Calculated properties

Calculations on a substitutional tin impurity at the scandium site (site 3 of 4) in InSc4YN6 (space group Cm) (1 out of 8) with revTPSS (remark: doubtful: it includes the strain energy of another functional's geometry) yield an energy of substitution of 4.97 eV. With DFT-LDA, we obtain for a substitutional oxygen impurity at the nitrogen site (site 3 of 4) in ordered Ga0.75Al0.25N (space group P3m1) (1 out of 16) (remark: doubtful: it includes the strain energy of another functional's geometry) an energy of substitution of -0.73 eV. With revPBE, we obtain for a substitutional hafnium impurity at the zirconium site in CoTiZrSi2 (space group I-4m2) (1 out of 5) (remark: doubtful: it includes the strain energy of another functional's geometry) an energy of substitution of 0.31 eV. With rVV10, we obtain for Se substituting for Te (site 2 of 4) in WMo3Te8 (space group P-6m2) (1 in 24) an energy of substitution of -0.53 eV. With SevenNet-l3i5 (machine-learned potential), we obtain for a substitutional vanadium impurity at the titanium site (site 2 of 2) in Ti2ZrH3 (space group Pm) (1 out of 8) an energy of substitution of 0.86 eV. With DFT (PBEsol), we obtain for a substitutional iron impurity at the tungsten site (site 1 of 2) in ordered W0.75Mo0.25Si2 (space group Cmmm) (1 out of 9) (remark: doubtful) an energy of substitution of 0.97 eV. Calculations on a substitutional mercury impurity at the indium site (site 2 of 5) in AlIn5P6 (space group Pm) (1 out of 10) with r2SCAN meta-GGA (remark: doubtful: it includes the strain energy of another functional's geometry) yield an energy of substitution of 1.77 eV. Calculations on Ge substituting for Al (site 2 of 4) in TiTaAl4 (space group Imma) (1 in 16) with DFT (PBE) yield an energy of substitution of 0.41 eV. With r2SCAN meta-GGA, we obtain for a substitutional chlorine impurity at the selenium site in Pb3S2Se (space group I4/mmm) (1 out of 5) an energy of substitution of -0.14 eV. Calculations on a substitutional magnesium impurity at the sodium site in YNaS2 (space group R-3m) (1 out of 7) with PET-MAD-S 1.6 (machine-learned potential) yield an energy of substitution of 0.55 eV. Calculations on Hf substituting for Ta in TaAl3 (space group Cmmm) (1 in 9) with PET-OMAD-S (machine-learned potential) yield an energy of substitution of -0.33 eV. Calculations on a substitutional sulfur impurity at the selenium site in Mo3KSe3 (space group P63/m) (1 out of 12) with optB88-vdW (remark: doubtful: it includes the strain energy of another functional's geometry) yield an energy of substitution of -0.51 eV. With DFT (PBE), we obtain for a substitutional silicon impurity at the antimony site (next to 4 Bi, 2 Sb and 6 Yb) in BiYbSb (space group Amm2) (1 out of 12) an energy of substitution of 0.86 eV. Calculations on a substitutional indium impurity at the aluminum site (12-fold site) in Al2Ti3Y3C2 (space group Cmm2) (1 out of 6) with PET-OMat-S (machine-learned potential) yield an energy of substitution of -0.19 eV. With rVV10, we obtain for a substitutional selenium impurity at the sulfur site (site 3 of 4) in Mo3WS4Te4 (space group P3m1) (1 out of 16) an energy of substitution of 0.40 eV. Calculations on a substitutional lithium impurity at the copper site (6-fold site) in Cu2Ti4O (space group F-43m) (1 out of 8) with DFT (PBEsol) yield an energy of substitution of 0.84 eV. With PET-OMAD-S (machine-learned potential), we obtain for Al substituting for Sn in CdSnSb2 (space group R3m) (1 in 7) an energy of substitution of -0.04 eV. With r²SCAN+D3(BJ)-ATM, we obtain for a substitutional fluorine impurity at the oxygen site (5-fold site) in RuSrO3 (space group Imma) (1 out of 18) (remark: doubtful: it includes the strain energy of another functional's geometry) an energy of substitution of -0.70 eV. With DFT-LDA, we obtain for a substitutional phosphorus impurity at the oxygen site (next to 1 Hf and 1 Ta) in TaHfBa2O6 (space group P4/mmm) (1 out of 18) (remark: doubtful: it includes the strain energy of another functional's geometry) an energy of substitution of 6.84 eV. Calculations on a substitutional sulfur impurity at the phosphorus site (site 2 of 4) in ordered In0.25Ga0.75P (space group R3m) (1 out of 16) with DFT (PBE) yield an energy of substitution of 0.40 eV. Calculations on a substitutional arsenic impurity at the sulfur site (site 4 of 6) in MoTiPdS6 (space group Cm) (1 out of 18) with r²SCAN+D3(BJ) yield an energy of substitution of 1.23 eV. Calculations on a substitutional nitrogen impurity at the oxygen site (next to 2 Ru and 1 W) in RuWO4 (space group P-421m) (1 out of 16) with r2SCAN meta-GGA yield an energy of substitution of 2.11 eV. With DFT-LDA, we obtain for a substitutional oxygen impurity at the nitrogen site in AlZr2N MAX phase (1 out of 8) (remark: doubtful: it includes the strain energy of another functional's geometry) an energy of substitution of -0.98 eV. Calculations on a substitutional gallium impurity at the silicon site in HfMgSi2O7 (space group C2) (1 out of 6) with r2SCAN meta-GGA (remark: doubtful: it includes the strain energy of another functional's geometry) yield an energy of substitution of 5.77 eV.